{"compound": "AuGeLiS2Se2Sr", "space_group": "P1", "method": "HISS", "remark": "doubtful: the cell and its end members may not have kept one structure", "energy relative to the composition-weighted average of SrLi2GeS2Se2 and SrAu2GeS2Se2 in their C2 forms [meV per atom]": 25.93}